Compound & Symmetry & Theory & Result \\
\hline
ZnHg3S2Se2 & C2 & Stillinger-Weber (force field) & G_VRH 23.82 GPa; modulus of elasticity (Hill average) 63.62 GPa; highest zone-center phonon frequency of the computed cell 409.2 cm-1; E_mix (ref. Hg2SSe and Zn2SSe, both I-42d) 7.179 meV atom⁻¹; VRH Poisson's ratio 0.335; speed of sound (longitudinal, polycrystalline) 3.623 km s⁻¹ \\
BaCaGe6Ir2 & Amm2 & MACE-MPA-0 (machine-learned potential) & G_VRH 33.79 GPa; modulus of elasticity (Hill average) 89.47 GPa; VRH Poisson's ratio 0.324; speed of sound (longitudinal, polycrystalline) 4.051 km s⁻¹; polycrystalline shear wave velocity 2.067 km s⁻¹; Debye temperature ΘD from the average sound velocity 250.1 K \\
CsK2P & Fm-3m & PBEsol & G_VRH 8.79 GPa; modulus of elasticity (Hill average) 22.55 GPa; elastic stiffness coefficient c11 26.49 GPa; elastic stiffness coefficient c12 12.68 GPa; elastic stiffness coefficient c44 10.34 GPa \\
As3Y2Zr & I4/mmm & PET-OMAD-S (machine-learned potential) & G_VRH 53.81 GPa; modulus of elasticity (Hill average) 135.4 GPa; elastic stiffness coefficient c11 158.0 GPa; elastic stiffness coefficient c12 98.04 GPa; elastic stiffness coefficient c13 22.71 GPa; elastic stiffness coefficient c33 236.8 GPa \\